DFT results

## C12H16ClN (P21)
r2SCAN+rVV10 results
per-atom electron population of the occupied C(2p) states: 2.9
DOS-weighted average of E − E_VBM over occupied C 2p states: -4.05 eV
per-atom electron population of the occupied H(1s) states: 0.7
DOS-weighted average of E − E_VBM over occupied H 1s states: -5.23 eV
per-atom electron population of the occupied N(2p) states: 3.5
DOS-weighted average of E − E_VBM over occupied N 2p states: -6.98 eV

## K2TiO3 (Cmcm)
DFT-r2SCAN results
per-atom electron population of the occupied K(3p) states: 6.0
DOS-weighted average of E − E_VBM over occupied K 3p states: -12.16 eV
per-atom electron population of the occupied Ti(3d) states: 2.1
DOS-weighted average of E − E_VBM over occupied Ti 3d states: -2.29 eV
per-atom electron population of the occupied O(2p) states: 5.0
DOS-weighted average of E − E_VBM over occupied O 2p states: -1.52 eV

## CuMnAsS4 (Imma)
DFT-r2SCAN results
per-atom electron population of the occupied Cu(3d) states: 9.6
Cu 3d-band center vs. E_F (occupied states): -2.54 eV
per-atom electron population of the occupied Mn(3d) states: 5.3
Mn 3d-band center vs. E_F (occupied states): -3.63 eV
per-atom electron population of the occupied As(4s) states: 1.8
As 4s-band center vs. E_F (occupied states): -10.75 eV

## CsRb2CeF6 (P21/c)
r2SCAN+U results
per-atom electron population of the occupied Cs(5p) states: 5.9
DOS-weighted average of E − E_VBM over occupied Cs 5p states: -9.16 eV
per-atom electron population of the occupied Rb(4p) states: 6.0
DOS-weighted average of E − E_VBM over occupied Rb 4p states: -11.66 eV
per-atom electron population of the occupied Ce(5d) states: 1.0
DOS-weighted average of E − E_VBM over occupied Ce 5d states: -5.80 eV